First-principles data

r²SCAN+rVV10 run on RhTeBr (C2/m, #12) finished: conduction-band density of states effective mass = 1.55 m_0, effective electron mass m_n* in the direction of lowest mass = 0.34 m_0, effective electron mass m_n* in the direction of largest mass = 0.78 m_0, CB to CB+1 separation ΔE at the CBM k-point = 0.59 eV, hole DOS mass = 2.15 m_0, hole effective mass in the lightest direction = 0.67 m_0
r2SCAN meta-GGA run on Al2Be2Mn (P-1, #2) finished: mass density = 3.26 g/cm³, E_hull (compound itself excluded from the hull) = 286 meV/atom, cohesive energy E_c = 3.51 eV/atom, DOS(E_F) = 0.34 per eV per atom
r2SCAN meta-GGA run on InGe2SbTe5 (P3m1) finished: average Ge 3d5/2 screening shift = -0.08 eV
G0W0 with the Bethe-Salpeter equation (from r²SCAN) run on wurtz-kesterite ZnLi2GeSe4 finished: lowest direct exciton energy (G0W0+BSE) = 3.25 eV, calculated exciton binding energy E_b accounted for in the optical band gap = 0.29 eV